rhombohedral TaP (tantalum phosphide) [R3m, #160]
functional: PBEsol
in-plane ρλ product: 12.09 10⁻¹⁶ Ω m²
product of resistivity and electron mean free path along the c direction: 25.27 10⁻¹⁶ Ω m²

monoclinic Ba₂MgInAu₄Zn₄ [C2/m, #12]
functional: PBEsol
lowest zone-centre optic mode frequency (negative when imaginary): 42.19 cm⁻¹

tetragonal BaCd₂PtSi [I4mm, #107]
functional: r²SCAN-L
average DOS within approximately ±0.2 eV of the Fermi level: 0.429 states/eV per atom

tetragonal MnFeAgAl₃ [I4/mmm, #139]
functional: PBEsol
average DOS within approximately ±0.4 eV of the Fermi level: 0.715 states/eV per atom
spin polarisation in the vicinity of the Fermi level: -57.13 %
Voigt–Reuss–Hill shear modulus: 53.58 GPa
VRH-averaged elastic modulus E: 142.6 GPa
maximum zone-centre vibrational frequency of the computational cell: 383.9 cm⁻¹
highest spin moment of any atom: 1.875 μB

cubic IrAsTe [P2₁3, #198]
functional: r2SCAN
remark: without LO-TO splitting
highest-frequency Γ mode without LO–TO splitting: 251 cm⁻¹

TaPSe [Immm]
functional: optB88-vdW
volume: 17.9 Å³ per atom

SrAlPdGe2 [I-4m2]
functional: PBEsol+DMFT
calculated electronic band gap: 0.00 eV

trigonal Mo₂C (dimolybdenum carbide) [P-3m1, #164], constrained to the Ta₂C lattice
functional: r2SCAN
in-plane ρλ product: 9.398 10⁻¹⁶ Ω m²
product of resistivity and electron mean free path along the c direction: 6.400 10⁻¹⁶ Ω m²

coesite (silicon dioxide) [C2/c, #15], (100) biaxial strain, ε = +2.4%
functional: r2SCAN
strain energy: 8.805 meV atom⁻¹
average in-plane normal stress (+ tensile, − compressive): 4.950 GPa

tetragonal Pt₂AuCu₃ [P4/mmm, #123]
functional: LDA
remark: without LO-TO splitting
highest-frequency Γ mode without LO–TO splitting: 230 cm⁻¹

trigonal Hg₂Zn₆S₅Se₃ [P3m1, #156]
functional: HSE06
calculated electronic band gap: 0.88 eV

YNaSSe [Cmmm]
functional: PBEsol
remark: without LO-TO splitting
highest-frequency Γ mode without LO–TO splitting: 325 cm⁻¹